tetragonal Li₈In (space group I4/mmm, no. 139), with the lattice vectors of Li₈Ag by r²SCAN (remark: doubtful: the k-mesh, or the interpolation on it, may be too coarse) → density of states within about 0.2 eV of the Fermi level 0.363 states/eV per atom
tetragonal CoNi₃Ge₂ (space group P4mm, no. 99) by LDA → density of states within about 0.2 eV of the Fermi level 0.679 states/eV per atom
Hg2Mg2STe3 (space group Pmmm) by r²SCAN → density of states within about 0.2 eV of the Fermi level 0.238 states/eV per atom
Ti4CoAg3 (space group P4/mmm) by r²SCAN → density of states within about 0.2 eV of the Fermi level 0.883 states/eV per atom, spin polarisation near the Fermi level 27.80 %, largest spin moment on one atom 1.330 μB
CrB-type MnB, (010) plane strained biaxially by +1.6% by optB88-vdW → density of states within about 0.2 eV of the Fermi level 0.598 states/eV per atom, mean Fermi velocity 2.611 10⁵ m/s, spin polarisation near the Fermi level 12.31 %, largest spin moment on one atom 1.743 μB
rhombohedral AuIn₂Bi (space group R3m, no. 160), with the lattice vectors of AgIn₂Bi by r²SCAN → density of states within about 0.2 eV of the Fermi level 0.378 states/eV per atom, mean Fermi velocity 9.664 10⁵ m/s
NbAu2 (space group P6/mmm), -4.5% biaxial strain in the (11-20) plane by HSE → density of states within about 0.2 eV of the Fermi level 0.202 states/eV per atom
rhombohedral CdSbP (space group R3m, no. 160) by LDA → density of states within about 0.2 eV of the Fermi level 0.367 states/eV per atom, mean Fermi velocity 8.595 10⁵ m/s
hexagonal NaBi (space group P6₃/mmc, no. 194) by vdW-DF-C09 (remark: doubtful) → density of states within about 0.2 eV of the Fermi level 0.492 states/eV per atom
La2Pt5Si2 (space group P4/mmm) by HSEsol (remark: doubtful) → density of states within about 0.2 eV of the Fermi level 0.310 states/eV per atom
trigonal K₂AlF₆ (space group P3̄m1, no. 164), under 5 GPa by OFR2 → density of states within about 0.2 eV of the Fermi level 1.352 states/eV per atom
monoclinic Ir₄In₃Sn₃ (space group P2/m, no. 10) by HSE → density of states within about 0.2 eV of the Fermi level 0.265 states/eV per atom, shear modulus (Hill average) 59.51 GPa, Young's modulus (Hill average) 158.6 GPa, Poisson's ratio (Hill average) 0.333, longitudinal speed of sound in a polycrystal 4.332 km/s, transverse speed of sound in a polycrystal 2.168 km/s
tetragonal YAu₂GaAl (space group P4/nmm, no. 129) by r²SCAN → density of states within about 0.2 eV of the Fermi level 0.436 states/eV per atom
orthorhombic Fe₃Co₃Pd₂ (space group Fmmm, no. 69) by GGA-PBEsol → density of states within about 0.2 eV of the Fermi level 0.879 states/eV per atom, spin polarisation near the Fermi level -65.13 %, largest spin moment on one atom 2.769 μB
ZrNbSi2Bi2 (space group P4mm), -1.2% uniaxial strain along [001] by GGA-PBEsol (remark: doubtful) → density of states within about 0.2 eV of the Fermi level 0.310 states/eV per atom
TiMo2Ge2 (space group P4/mbm) by GGA-PBEsol → density of states within about 0.2 eV of the Fermi level 0.759 states/eV per atom
tetragonal Fe₂ZnSi (space group P4/mmm, no. 123), uniaxially strained by +1.5% along [001] by PBEsol+SOC → density of states within about 0.2 eV of the Fermi level 0.911 states/eV per atom, largest spin moment on one atom 0.718 μB, largest orbital moment on one atom, in size 0.032 μB
HgTcF6 (space group C2/m), +3.38% shear strain between [001] and [010] by r²SCAN+D3(BJ) (remark: doubtful: the average over energy may be far from the value at the Fermi level itself, and can even change the other way) → density of states within about 0.2 eV of the Fermi level 1.413 states/eV per atom
tetragonal BaYMn₂O₆ (space group P4/mmm, no. 123) by HSE → density of states within about 0.2 eV of the Fermi level 0.084 states/eV per atom, spin polarisation near the Fermi level 100 %, largest spin moment on one atom 3.039 μB
hexagonal Zr₃Ir₂RhIn₃ (space group P6̄2m, no. 189), with the lattice vectors of Zr₃Ir₂RhAl₃ by r²SCAN+SOC → density of states within about 0.2 eV of the Fermi level 0.486 states/eV per atom
MgSc2Fe (space group P4/mmm), -1% biaxial strain in the (001) plane by revTPSS → density of states within about 0.2 eV of the Fermi level 0.402 states/eV per atom, energy relative to the unstrained cell 2.326 meV/atom, mean in-plane stress, positive in tension -1.639 GPa
tetragonal Pb₄HgSe₅ (space group I4/mmm, no. 139) by OFR2 → density of states within about 0.2 eV of the Fermi level 0.068 states/eV per atom
orthorhombic W₂CoAg (space group Pmm2, no. 25), under 8 GPa by mTASK → density of states within about 0.2 eV of the Fermi level 0.697 states/eV per atom, mean Fermi velocity 3.683 10⁵ m/s
monoclinic V₂Mo₅ (space group C2/m, no. 12) by r²SCAN+rVV10 → density of states within about 0.2 eV of the Fermi level 0.523 states/eV per atom